Simulation summary

Ta$_2$WRu$_9$ [P4/mmm, tetragonal] by SevenNet-0 (machine-learned potential) => formation energy -0.17 eV/atom
Cd2Hg2Cl3I5 [Pmm2] by LDA (remark: doubtful: it includes the strain energy of another functional's geometry) => formation energy -0.83 eV/atom
wurtzstannite copper zinc germanium sulfide by WC (remark: doubtful: it includes the strain energy of another functional's geometry) => formation energy -0.49 eV/atom
Nb$_2$CN [Imm2, orthorhombic] by revPBE (remark: doubtful: it includes the strain energy of another functional's geometry) => formation energy -0.84 eV/atom
BiCu$_2$InO$_4$ [P2/m, monoclinic] by PBE => formation energy -1.00 eV/atom
NaSb$_2$NbO$_6$ [P4mm, tetragonal] by LDA => formation energy -1.93 eV/atom
KTe2Se6 [R-3m] by LDA => formation energy 0.02 eV/atom
PdNiSn$_2$ [P2$_1$/m, monoclinic] by LDA => formation energy -0.33 eV/atom
Fe$_3$Rh [Fm$\bar{3}$m, cubic] by PBEsol => formation energy 0.03 eV/atom
MgCu$_4$S$_4$Se [R3m, rhombohedral] by PW91 => formation energy -0.36 eV/atom
BiGaSe$_2$Te [R3m, rhombohedral] by PET-OMat-S (machine-learned potential) (remark: doubtful: it includes the strain energy of another functional's geometry) => formation energy -0.27 eV/atom
Co$_2$HfPt$_2$ [I4/mmm, tetragonal] by PBEsol => formation energy -0.33 eV/atom
W$_4$S$_5$Se$_3$ [Cm, monoclinic] by PET-OMAD-S (machine-learned potential) (remark: doubtful: it includes the strain energy of another functional's geometry) => formation energy -0.78 eV/atom
MgZnGeO$_4$ [Imma, orthorhombic] by PBEsol => formation energy -1.97 eV/atom
Hf$_3$W$_3$Ga$_2$ [R32, rhombohedral] by PET-OMat-S (machine-learned potential) => formation energy -0.01 eV/atom
ScInN$_2$ [P2/m, monoclinic] by PBE (remark: doubtful: it includes the strain energy of another functional's geometry) => formation energy -0.74 eV/atom
BaAl$_2$SnO$_6$ [R32, rhombohedral] by r2SCAN => formation energy -2.60 eV/atom
calcium phosphide [P$\bar{3}$m1, trigonal] by PBEsol => formation energy -1.13 eV/atom [measured: Ca3P2 (phase not stated): formation enthalpy = -506.3 kJ/mol (298 K)]
Sn$_2$GeSi [C222, orthorhombic] by PET-MAD-S 1.6 (machine-learned potential) => formation energy 0.38 eV/atom
Zn$_3$SeTe$_2$ [P3m1, trigonal] by PET-OMAD-S+D3(BJ) (machine-learned potential) => formation energy -0.38 eV/atom
GaAl$_2$BN$_4$ [Pm, monoclinic] by PET-OMat-S (machine-learned potential) => formation energy -0.97 eV/atom
Ba$_2$CuO$_2$Br [R$\bar{3}$m, rhombohedral] by MACE-MPA-0 (machine-learned potential) => formation energy -2.17 eV/atom
CdHgSSe [R3m, rhombohedral] by PET-OMat-S (machine-learned potential) => formation energy -0.38 eV/atom
AlB3As4 [Imm2] by PET-MAD-S 1.6 (machine-learned potential) (remark: doubtful: it includes the strain energy of another functional's geometry) => formation energy 0.39 eV/atom
WNi$_2$Al [Fm$\bar{3}$m, cubic] by r2SCAN => formation energy -0.14 eV/atom
ZrTaNbN3 [Imm2] by PBE => formation energy -1.22 eV/atom
CdZn$_3$O$_4$ [P$\bar{4}$3m, cubic] by PBE => formation energy -1.28 eV/atom
Ge$_2$SbGaTe$_5$ [P3m1, trigonal] by rev-vdW-DF2 => formation energy -0.12 eV/atom
MgZnO$_2$ [Ima2, orthorhombic] by PBE+D3(BJ) => formation energy -2.06 eV/atom
ZrSnH2 [Pmm2] by PET-OMat-S (machine-learned potential) (remark: doubtful: it relaxed to a cell whose proportions differ from the given one's by over 8%) => formation energy -0.01 eV/atom
SnPtS$_2$Se$_2$ [P3m1, trigonal] by SevenNet-l3i5 (machine-learned potential) (remark: doubtful: it includes the strain energy of another functional's geometry) => formation energy -0.34 eV/atom
W$_2$V$_2$Se$_3$Te$_5$ [P3m1, trigonal] by BLYP (remark: doubtful: it includes the strain energy of another functional's geometry) => formation energy -0.24 eV/atom